Simulation summary

## zircon-type HfSiO4, neutral Vac_Hf, relative to the pure elements, supercell of 36 atoms
DFT (r2SCAN) results
formation energy: 19.57 eV

## Ba2RhNi2 (space group R-3m, rhombohedral), (11-20) surface plane, 4.2 Å thick film
DFT (r2SCAN) results
work function: 2.52 eV

## CuAsO4 (space group I41md), (110) surface, 6.7 Å film
DFT-PBEsol results
ionization potential: 7.64 eV

## V8Ir (space group I4/mmm, tetragonal), (110) surface plane, 12.6 Å thick film
DFT (r2SCAN) results
work function: 4.85 eV

## GdPS (space group Pnma)
hybrid DFT (HSE06) results
theoretical widest gap near the Fermi level: 0.713 eV
theoretical gap between filled and empty levels: 0.713 eV
largest spin moment on one atom: 7.032 μB

## Ba3La2Y2O9 (space group R3, rhombohedral)
DFT (r2SCAN) results
mean electron effective mass: 0.57 electron masses

## Be3Nb (space group R-3m, rhombohedral)
DFT (r2SCAN) results
lattice constant a: 4.562 Å
lattice constant c: 21.00 Å
measured: a = 4.561, c = 21.05 Å (hR12)

## Co5PdNi6 (space group Cmmm, orthorhombic)
EAM (force field) results
remark: without LO-TO splitting
highest zone-center phonon frequency: 306 cm⁻¹